DFT results

## InEu₂SbO₇ (#74)
DFT (r2SCAN) results
other spins edge below the valence band top: 0.20 eV
other spins edge above the conduction band bottom: 2.69 eV